Calculated properties

Rh3InBi2 (P6/mmm, hexagonal) by rev-vdW-DF2 -> V/N 21.1 A^3/atom
YSc6Se8 (Fm-3m, cubic) by r2SCAN -> lowest plasma energy E_p over electric-field directions 4.13 eV, ratio of the two largest principal plasma energies (smaller/larger) 1, planar-surface α_s 51 %, visible light transmittance of a film 10 nm thick 90 %, localised surface plasmon Q factor (−ε_1/ε_2) for 633 nm light 0.00, 633 nm reflectivity 12 %
NaAlS2 (Pbca), (001) surface by r2SCAN+rVV10 -> ionisation energy 6.11 eV
Rh3Ir2Al5 (R-3m, rhombohedral) by r2SCAN -> rigidity modulus 116 GPa, E-modulus 297 GPa
Tm2BiO2 (I4/mmm) by r2SCAN, with independent particles -> k_film(365 nm) 0.69, n (film, λ = 365 nm) 2.84
PrRu2Si2 (001) surface (I4/mmm, tetragonal) by r2SCAN -> work function 2.08 eV
HfZrOsPdSb2 (Pmm2) by r2SCAN with the gap of HSE06, with independent particles -> k_film(365 nm) 2.82, n (film, λ = 365 nm) 3.94
TiMo2 (11-20) surface (P-3m1, trigonal) by r2SCAN+rVV10 -> surface energy γ 2.93 J/m2
Y2S3 (Pnma, orthorhombic) by HSE06+D3 -> calculated minimum direct band gap 1.27 eV, density 4.43 g/cm3, formation energy with respect to competing phases -61 meV atom⁻¹; vs experiment: Y2S3 (monoclinic, P21/m): band gap 2.58 eV, density 3.87 g/cm³ (theoretical density)
NaBi4Mg2O4F9 (Cmc21, orthorhombic) by a calculation of effective masses (r2SCAN on HSE06's structure, without spin-orbit coupling) (remark: or more) -> maximum eigenvalue of the hole effective-mass tensor 50 m_e
K2InGaSn4 (P212121), (103) surface by r2SCAN+rVV10 (remark: perhaps lowered by a distortion) -> surface energy γ 0.61 J/m2
LaBi2 (Pnnm, orthorhombic) by r2SCAN+rVV10 -> magnetic moment per atom 0.00 Bohr magnetons per atom
Nb2VMo2ReAl2 (C2, monoclinic) by r2SCAN -> magnetic moment per atom 0.04 Bohr magnetons per atom
Na3Ag2AuS3 (Pnma, orthorhombic) by r2SCANh (remark: without LO-TO splitting) -> highest-frequency Γ mode without LO–TO splitting 338 1/cm
TaSiAs (P4/nmm) by r2SCAN, from the Fermi surface -> mean free-carrier plasma frequency ω_pl 2.75 eV
Hg4Ni4OF13 (F-43m, cubic) by r2SCAN -> lowest plasma energy E_p over electric-field directions 1.88 eV, ratio of the two largest principal plasma energies (smaller/larger) 1, planar-surface α_s 86 %, visible light transmittance of a film 200 nm thick 23 %, localised surface plasmon Q factor (−ε_1/ε_2) for 555 nm light 0.00, 555 nm reflectivity 8 %